Computed values

CdAg<sub>2</sub>SiO<sub>4</sub> (I-42m) / r2SCAN meta-GGA (remark: doubtful) / harmonic average of the effective mass of holes over crystal directions 1.810 m0